Computed values

DFT-PBEsol run on Al₆Cu₂Ni in P-3m1 finished: density of states within about 0.2 eV of the Fermi level = 0.327 states/eV per atom
SCAN run on Ag₂La in P6/mmm, on the lattice of LaCu2 finished: density of states within about 0.2 eV of the Fermi level = 0.547 states/eV per atom, mean Fermi velocity = 6.117 10⁵ m/s
DFT (LDA) run on Si₅C₃Ge₂ in Imm2, at 1.5 GPa finished: density of states within about 0.2 eV of the Fermi level = 0.188 states/eV per atom
DFT-r2SCAN run on Hg4PbSiP4 in Amm2 (remark: doubtful) finished: density of states within about 0.2 eV of the Fermi level = 0.282 states/eV per atom
DFT-PBE run on sudburyite (PdSb) in P6₃/mmc, at 4 GPa finished: density of states within about 0.2 eV of the Fermi level = 0.461 states/eV per atom, mean Fermi velocity = 7.697 10⁵ m/s
DFT-PBE run on Ni₃Au₃Mn₂ in P-4m2 (remark: doubtful) finished: density of states within about 0.2 eV of the Fermi level = 0.355 states/eV per atom, spin polarisation near the Fermi level = 5.58 %
DFT-PBE run on Ta5TiN3 in Cm finished: density of states within about 0.2 eV of the Fermi level = 0.318 states/eV per atom
DFT-PBE run on CuAgO₂ in C2/m, -3% biaxial strain in the (001) plane (remark: doubtful) finished: density of states within about 0.2 eV of the Fermi level = 0.284 states/eV per atom, mean in-plane stress, positive in tension = -3.760 GPa